According to PBE+D3(BJ), the V(Br)⁰ defect in Pb₂BrI₃ [No. 156] (24-atom supercell, referenced to the pure elements) has a defect formation energy of 3.01 eV.
According to PBE+D3(BJ), a two-dimensional (2D) nanosheet of P-AuBr (N = 3 layers) has a mean spacing of the layers of 6.216 Å.
At the RPBE+D3 level, a (010) film of GaAl2P3 (about 12 Å thick ({110} on the underlying cubic axes), with Sb for the outermost P) shows an ionization potential of 4.13 eV.
At the GGA-PBEsol level, Mg₂CdZnSO₃ [No. 6] shows a volume of 14.8 Å³ per atom.
According to SevenNet-l3i5 (machine-learned potential), the SrMgF₄ (010) surface [No. 36] (14.7 Å thick film) has a surface energy of 0.39 J/m².
At the GGA-PBEsol level, the rutile VO₂ (100) surface (11.3 Å thick film) shows a density of states within about 0.2 eV of the Fermi level of 0.471 states/eV per atom, a spin polarisation near the Fermi level of 81.40 % and a largest spin moment on one atom of 0.915 μB.
At the r²SCAN level, GaAlS₃ [No. 9] shows a shortest distance between two atoms of 2.183 Å.
At the GGA-PBEsol level, Li₃In₂CoO₆ [No. 12] (remark: doubtful) shows a mean electronic relative permittivity of 5.188 and a long-wavelength refractive index (mean over directions) of 2.278.
According to r²SCAN, the B(C) defect (site 3 of 4) in Si₅C₄Ge [No. 8] (1-in-12 replacement) has a lattice constant a of 10.86 Å, a lattice constant b of 3.162 Å, a lattice constant c of 8.049 Å, a mean distance from the doped site to its 4 nearest neighbours of 1.965 Å and a change in volume per atom of 1.317 %.
At the DFT-LDA level, the V(Bi)⁰ defect in BiTaS₄ [No. 8] (36-atom supercell) shows a density of states within about 0.4 eV of the Fermi level of 0.283 states/eV per atom.
According to GGA-PBE, a neutral Ge vacancy in A15 Nb3Ge [Pm-3n] (32-atom cell, Ge-rich) has a defect formation energy of 4.35 eV.
At the GGA-PBEsol level, Sn₄GeSi₇ [No. 6] shows a calculated gap between filled and empty levels of 0.182 eV.
At the GGA-PBEsol level, the cubic K₃Sb (110) surface [No. 225] (8.9 Å thick film) shows an ionization potential of 2.84 eV. As measured, K3Sb (phase not stated) has an ionisation energy of 2.6 eV (film, photoelectric threshold energy, photoemission threshold).
According to GGA-PBEsol, ScCu₂InO₄ [No. 12] has a lowest optical phonon at the zone centre (negative if imaginary) of 60.54 cm⁻¹.
According to r2SCAN+rVV10, the Al₂Ge₂O₇ (001) surface [No. 15] (4.6 Å thick film) has a calculated smallest direct gap of 3.937 eV.
According to r²SCAN, the ZrGeO₄ (100) surface [No. 12] (5.6 Å thick film) has a surface energy of 0.74 J/m².